DFT results

crystal & space group & functional & result \\
\hline
Li4AlRuO6 & C2 & r2SCAN & abs(CQ) for Ru 21.4 MHz; highest Ru NQR frequency 6.27 MHz \\
YSnGe & Cmcm & r2SCAN & abs(CQ) for Ge 50.4 MHz; highest Ge NQR frequency 8.15 MHz \\
Ba2InAsS5 & Cmc21 & r2SCAN+rVV10 & abs(CQ) for In 105 MHz; highest In NQR frequency 17.3 MHz \\
Sc2ZrP & Cmcm & r2SCAN & abs(CQ) for Zr 33.6 MHz; highest Zr NQR frequency 9.81 MHz; EFG Vzz (P) 1.74 ×10²¹ V/m²; ηQ(P) 0.99 \\
NaIrAs & P4/nmm & r2SCAN & abs(CQ) for As 58.8 MHz; highest As NQR frequency 29.4 MHz \\
Mg2Ni5AlB2 & P4/mbm & r2SCAN & abs(CQ) for Al 1.65 MHz; highest Al NQR frequency 0.495 MHz; EFG Vzz (B) -0.48 ×10²¹ V/m²; ηQ(B) 0.53; abs(CQ) for B 0.474 MHz; highest B NQR frequency 0.248 MHz \\
TaB2 (tantalum diboride) & I41/amd & r2SCAN & abs(CQ) for B 0.238 MHz; highest B NQR frequency 0.128 MHz \\
Pt9Cu2In & P4/mmm & r2SCAN & abs(CQ) for In 10.8 MHz; highest In NQR frequency 1.81 MHz \\